Calculations on the reaction O-Hf(MeCp)2(OMe)* + O3 → O-Hf(MeCp)(OMe)(MeCpO3)* (oxidant's insertion; following O-H* + Hf(MeCp)2Me(OMe) → O-Hf(MeCp)2(OMe)* + CH4; the grafted Hf is bonded to one O of the surface) on α-cristobalite SiO2(101) terminated by 4.9 non-geminal single silanol groups per nm² (1.63 nm² supercell) with RPBE//r²SCAN+rVV10 (remark: not checked against measurements; one determinant describes ozone poorly) yield an activation barrier, largest rise from a minimum to a saddle of 0.24 eV, an apparent activation energy (TS relative to the separated reactants) of 0.02 eV and a ΔE‡_rev, largest rise from a minimum to a saddle of 0.36 eV.